Calculated properties

| Crystal | System | Functional | Remark | Result |
|---|---|---|---|---|
| SiO2 on Si0.5Ge0.5(001) strained to Si | O atom (bonded to 2 Si at 1.61 Å with an angle of 148°; 3.3 Å from the defect's centre; 0.8 Å into the amorphous SiO2 from the interface) at a Si dangling bond (backed by two Si and one Ge, a model of the Pb1 centre) (charge 0; spin moment 1 μB; 1.0 Å into the Si0.5Ge0.5 from the interface) in a stack | r2SCAN ΔSCF on HSE06 geometries | atoms' shifts narrowly missed their lab check; one small model of the interface; the alloy is an ordered stand-in; the mean of any spin-split line | O 1s core-level shift with respect to the mean binding energy in the interior of a-SiO2 without the defect -0.71 eV |
| rutile titanium(IV) oxide | F-on-O substitution next to a Ti vacancy (F_O–V_Ti), charge -3, atom: O with 2 Ti at 1.81 to 1.82 Å, 2.0 Å from the defect | r2SCAN ΔSCF | such values missed their lab check | E_B(O 1s) − E_B(O 1s, perfect crystal) -0.24 eV; initial-state contribution to the O 1s core-level shift relative to the perfect crystal -0.12 eV; screening contribution to the O 1s binding-energy shift with respect to the pristine crystal -0.12 eV |
| amorphous In-Ga-Zn oxide (In:Ga:Zn = 3:1:1) | O atom (neighbours Zn at 1.96 Å (which has 4 O), Zn at 1.96 Å (4 O), Zn at 1.98 Å (4 O), In at 2.14 Å (6 O); 2.92 Å from the defect) at an O vacancy holding one H (charge -1; as H on metal; the missing O was bonded to 2 In and 2 Zn; nearest metals Zn at 1.7 Å, Zn at 1.9 Å, In at 2.4 Å, Zn at 2.5 Å and Ga at 3.2 Å) | HSE06 ΔSCF on r2SCAN geometries | not checked against measurements; a learned potential made the glass; it may ionize in a larger cell; metals trap two of the electrons, and in HSE06 such forms are almost never as stable as charge +1; includes a lasting rearrangement of the glass; without the cell's charged background, about 0.2 eV higher per unit of positive charge | O 1s BE shift vs. mean O BE of the defect-free film 0.39 eV |
| amorphous In-Ga oxide (In:Ga = 2:1) | O atom (neighbours In at 2.08 Å (which has 5 O), In at 2.11 Å (5 O), In at 2.18 Å (6 O); 2.24 Å from the defect) at an O vacancy (charge +2; the missing O was bonded to 3 In; nearest metals In at 2.2 Å, In at 2.3 Å, In at 2.5 Å, In at 3.4 Å and In at 3.4 Å) | HSE06 ΔSCF on r2SCAN geometries | not checked against measurements; a learned potential made the glass; without the cell's charged background, about 0.2 eV higher per unit of positive charge | O 1s BE shift vs. mean O BE of the defect-free film 0.53 eV |
| (0001) face of hexagonal-phase La2O3 after hydroxylation, with OH at an areal density of 10.0 nm⁻² | surface O atom (bonded to 2 La, and to Al of the adsorbate; accepting an H bond from O; 0.4 Å below the adsorbate-free surface's top heavy atom) beside the adsorbed product of the step O-H* + O-AlMe2* → (O)2AlMe* + CH4 (earlier: AlMe3 monomer binds at O-H and loses Me as CH4), coverage 0.83 × 10¹⁴ cm⁻² | PBEsol ΔSCF on r2SCAN+rVV10 geometries | its lab check passed, but had no case like this; one of several forms of this termination; the surface is metastable, as it has a lower form; the substrate's O line converged slowly; the product may have lower forms; a little less sure, as it converged slowly | oxygen 1s core-electron binding energy shift (ΔCEBE) from the same level in the substrate 0.43 eV |
| indium gallium oxide (amorphous, 1 In per 5 Ga) | O atom (neighbours Ga at 1.85 Å (which has 4 O), Ga at 1.91 Å (5 O), Ga at 2.10 Å (5 O); 2.45 Å from the defect) at interstitial H (charge -1; as H on metal; nearest metals Ga at 1.5 Å, Ga at 2.6 Å, Ga at 2.7 Å, In at 2.8 Å and Ga at 3.1 Å) | LAK ΔSCF on r2SCAN geometries | not checked against measurements; a learned potential made the glass; usually not the lowest form at this charge; includes a lasting rearrangement of the glass; without the cell's charged background, about 0.2 eV higher per unit of positive charge | O 1s BE shift vs. mean O BE of the defect-free film -0.66 eV |
| amorphous In-Ga-Zn oxide (In:Ga:Zn = 2:1:3) | O atom (of a hydroxyl; neighbours Zn at 2.01 Å (which has 4 O), Zn at 2.05 Å (4 O), In at 2.42 Å (5 O); H at 0.997 Å; 1.0 Å from the defect) at an O vacancy holding two H (charge +2; as one H on metal and a hydroxyl; the missing O was bonded to 2 In and 2 Zn; nearest metals In at 2.1 Å, In at 2.2 Å, Zn at 2.6 Å, Zn at 3.1 Å and Zn at 3.2 Å) | HSE06 ΔSCF on r2SCAN geometries | a learned potential made the glass; without the cell's charged background, about 0.2 eV higher per unit of positive charge | O 1s BE shift vs. mean O BE of the defect-free film 1.71 eV |
| hydroxylated monoclinic HfO2(-111), with 2.3 terminal OH and 2.3 bridging OH per nm² | O atom (in MoO2; bonded to Mo, and to Hf of the surface) of the adsorbed product of the step O-H* + O-MoO2Cl* → (O)2MoO2* + HCl (earlier: MoO2Cl2 binds at O-H and loses Cl as HCl), coverage 0.76 per nm² | r2SCAN ΔSCF on r2SCAN+rVV10 geometries | not checked against measurements; the product may have lower forms | O 1s BE shift (reference: O attached to Mo in MoO2Cl2 vapor) -3.12 eV; O 1s CLS in the initial-state approximation, relative to O bonded to Mo in isolated MoO2Cl2 molecules -1.88 eV; final-state component ΔE_final of the O 1s shift from O bonded to Mo in MoO2Cl2 gas -1.24 eV |
| amorphous Ga-Zn oxide (Ga:Zn = 1:2) | O atom (neighbours Ga at 1.88 Å (which has 4 O), Zn at 1.97 Å (4 O), Zn at 2.02 Å (4 O), Zn at 2.42 Å (5 O)), defect-free, quenched sample 7 | LAK ΔSCF on r2SCAN geometries | not checked against measurements; a learned potential made the glass | O 1s BE shift vs. mean O BE of the defect-free film -0.25 eV |
| In-Ga-Zn oxide (amorphous, 2:3:1 metal atomic ratio) | O atom (neighbours Ga at 1.87 Å (which has 4 O), Ga at 1.94 Å (5 O), In at 2.29 Å (6 O)), quenched, defect-free, sample ID 5 | HSE06 ΔSCF on r2SCAN geometries | not checked against measurements; a learned potential made the glass | O 1s BE shift vs. mean O BE of the defect-free film -0.22 eV |
| silanol-terminated SiO2 (α-cristobalite, (101) face) with 4.9 single ≡Si–OH sites per nm² | O atom (in Cl2HOV; bonded to H and V; accepting an H bond from O) of the adsorbed product of the step O-VCl3* + H2O + H2O → O-VCl2(OH)* + HCl + H2O (earlier: VCl4 binds at O-H and loses Cl as HCl), coverage 0.61 × 10¹⁴ cm⁻² | r2SCAN ΔSCF on r2SCAN+rVV10 geometries | not checked against measurements; the product may have lower forms | O 1s CLS relative to O coordinated to 2 H in an isolated H2O molecule -1.99 eV; O 1s BE shift, initial-state part (reference: O bonded to 2 H in gas-phase H2O) 1.13 eV; core-hole screening part of the O 1s CLS relative to O coordinated to 2 H in an isolated H2O molecule -3.12 eV |
| In-Ga-Zn oxide (amorphous, 1:2:1 metal atomic ratio) | O atom (neighbours Ga at 1.84 Å (which has 4 O), Ga at 1.89 Å (4 O), Zn at 2.01 Å (4 O); H at 2.19 Å; 2.19 Å from the defect) at interstitial H (charge -1; as H on metal; nearest metals In at 1.7 Å, Ga at 1.8 Å, Ga at 2.5 Å, Zn at 3.1 Å and Ga at 3.4 Å) | LAK ΔSCF on r2SCAN geometries | not checked against measurements; a learned potential made the glass; usually not the lowest form at this charge; includes a lasting rearrangement of the glass; without the cell's charged background, about 0.2 eV higher per unit of positive charge | O 1s BE shift vs. mean O BE of the defect-free film -0.52 eV |
| Al2O3/4H-SiC(0001) stack | O atom (bonded to 3 Al at 1.80 to 1.95 Å; 4.8 Å from the defect's centre; 4.0 Å into the amorphous Al2O3 from the interface at the C face (000-1) of 4H-SiC) at an O vacancy (charge -1; spin moment 1 μB; 1.8 Å into the amorphous Al2O3 from the interface at the C face (000-1) of 4H-SiC) in a stack | PBEsol ΔSCF on HSE06 geometries | atoms' shifts narrowly missed their lab check; one small model of the interface; the mean of any spin-split line | XPS binding-energy shift of O 1s from the same atom's defect-free value -0.17 eV |
| In-Ga-Zn oxide (amorphous, 5:1:6 metal atomic ratio) | O atom (of a hydroxyl; neighbours In at 2.12 Å (which has 5 O), In at 2.14 Å (5 O), In at 2.63 Å (6 O); H at 0.991 Å; 0.99 Å from the defect) at interstitial H (charge +1; as a hydroxyl; nearest metals Ga at 2.6 Å, In at 2.7 Å, In at 2.8 Å, In at 2.9 Å and Zn at 3.3 Å) | LAK ΔSCF on r2SCAN geometries | a learned potential made the glass; without the cell's charged background, about 0.2 eV higher per unit of positive charge | O 1s BE shift vs. mean O BE of the defect-free film 1.97 eV |
| In-Ga-Zn oxide (amorphous, 1:4:1 metal atomic ratio) | O atom (neighbours Ga at 1.85 Å (which has 4 O), Zn at 1.98 Å (4 O), In at 2.11 Å (6 O); 2.54 Å from the defect) at an O vacancy holding one H (charge +1; as H on metal; the missing O was bonded to 2 Ga and 1 Zn; nearest metals Ga at 1.9 Å, Ga at 1.9 Å, Zn at 2.3 Å, Zn at 3.6 Å and Zn at 3.7 Å) | r2SCAN ΔSCF | not checked against measurements; a learned potential made the glass; without the cell's charged background, about 0.2 eV higher per unit of positive charge | O 1s BE shift vs. mean O BE of the defect-free film -0.31 eV |
| HfO2 on Al2O3 (both amorphous) | O atom (bonded to 1 H at 1.02 Å and 2 Al at 1.77 to 1.83 Å; bonded to the added H; 4.1 Å into the amorphous Al2O3 from the interface) at interstitial H (charge +1; 4.9 Å into the amorphous Al2O3 from the interface) in a stack | HSE06 ΔSCF | atoms' shifts narrowly missed their lab check; one small model of the interface | XPS binding-energy shift of O 1s from the same atom's defect-free value 1.49 eV |
| indium gallium oxide (amorphous, 1 In per 2 Ga) | O atom (neighbours Ga at 1.84 Å (which has 4 O), Ga at 1.89 Å (4 O), In at 2.35 Å (6 O), In at 2.54 Å (3 O); 3.66 Å from the defect) at an O vacancy holding one H (charge -1; as H on metal; the missing O was bonded to 1 In and 3 Ga; nearest metals Ga at 1.7 Å, Ga at 1.9 Å, Ga at 2.2 Å, In at 2.5 Å and Ga at 3.4 Å) | r2SCAN ΔSCF | not checked against measurements; a learned potential made the glass; it may ionize in a larger cell; metals trap two of the electrons, and in HSE06 such forms are almost never as stable as charge +1; without the cell's charged background, about 0.2 eV higher per unit of positive charge | O 1s BE shift vs. mean O BE of the defect-free film -0.14 eV |
| amorphous InGaZnO4 with an amorphous SiO2 overlayer (model #2) | O atom (bonded to 1 Ga at 1.97 Å, 2 Zn at 1.99 to 2.04 Å and 1 In at 2.36 Å; 2.9 Å from the defect's centre; 3.3 Å into the amorphous InGaZnO4 from the interface) at Cu on Ga's site with added H (charge -1; 3.7 Å into the amorphous InGaZnO4 from the interface) in a stack | r2SCAN ΔSCF on HSE06 geometries | atoms' shifts narrowly missed their lab check; one small model of the interface; includes a wider rearrangement of the stack; a lower structure may be missing | O 1s core-level shift with respect to the mean binding energy in the interior of a-InGaZnO4 without the defect -0.15 eV |
| Si3N4 with an overlayer of SiO2 | O atom (bonded to 2 Si at 1.61 to 1.62 Å with an angle of 130°; 4.6 Å from the defect's centre; 1.6 Å into the amorphous SiO2 from the interface) at an O vacancy (charge 0; 0.2 Å into the amorphous SiO2 from the interface) in a stack | r2SCAN ΔSCF on HSE06 geometries | atoms' shifts narrowly missed their lab check; one small model of the interface | O 1s core-level shift with respect to the mean binding energy in the interior of a-SiO2 without the defect -0.39 eV |
| Al2O3 on InGaZnO4 (both amorphous) | O atom (bonded to 3 Al at 1.73 to 1.90 Å; 4.3 Å from the defect's centre; 2.1 Å into the amorphous Al2O3 from the interface) at an O vacancy with 2 N in place of 2 O beside it (charge 0; 0.6 Å into the amorphous InGaZnO4 from the interface) in a stack | HSE06 ΔSCF | atoms' shifts narrowly missed their lab check; one small model of the interface; includes a wider rearrangement of the stack | XPS binding-energy shift of O 1s from the same atom's defect-free value 0.06 eV |
| amorphous HfO2 sandwiched between Ti3AlC(001) electrodes | O atom (bonded to 3 Hf at 1.99 to 2.04 Å; 2.5 Å from the defect's centre; 4.7 Å into the amorphous HfO2 from the electrode's outer plane) at an O vacancy (3.8 Å into the amorphous HfO2 from the electrode's outer plane) in a stack | LAK ΔSCF on r2SCAN geometries | atoms' shifts narrowly missed their lab check; one small model of the interface; the stack's own moments are left out | XPS binding-energy shift of O 1s from the same atom's defect-free value -0.18 eV |
| In-Ga-Zn oxide (amorphous, 4:1:1 metal atomic ratio) | O atom (neighbours In at 2.03 Å (which has 5 O), In at 2.11 Å (5 O), In at 2.19 Å (4 O); 2.59 Å from the defect) at an O vacancy (charge +2; the missing O was bonded to 3 In; nearest metals In at 2.3 Å, In at 2.5 Å, In at 2.8 Å, In at 3.0 Å and In at 3.1 Å) | HSE06 ΔSCF on r2SCAN geometries | not checked against measurements; a learned potential made the glass; without the cell's charged background, about 0.2 eV higher per unit of positive charge | O 1s BE shift vs. mean O BE of the defect-free film -0.30 eV |
| In-Ga-Zn oxide (amorphous, 1:3:2 metal atomic ratio) | O atom (neighbours Ga at 1.82 Å (which has 4 O), Ga at 1.88 Å (4 O), In at 2.11 Å (5 O)), quenched, defect-free, sample ID 6 | r2SCAN ΔSCF | not checked against measurements; a learned potential made the glass | O 1s BE shift vs. mean O BE of the defect-free film 0.16 eV |
| amorphous Ga-Zn oxide (Ga:Zn = 1:1) | O atom (neighbours Ga at 1.83 Å (which has 4 O), Ga at 1.84 Å (4 O), Zn at 1.97 Å (3 O); 3.55 Å from the defect) at an O vacancy with one H 2.8 Å away (charge -1; as H on metal; the missing O was bonded to 2 Ga and 1 Zn; the metals nearest to the vacant site are Ga at 1.5 Å, Zn at 1.9 Å, Ga at 2.1 Å, Zn at 3.3 Å and Ga at 3.4 Å) | LAK ΔSCF on r2SCAN geometries | not checked against measurements; a learned potential made the glass; metals trap two of the electrons; without the cell's charged background, about 0.2 eV higher per unit of positive charge | O 1s BE shift vs. mean O BE of the defect-free film 0.01 eV |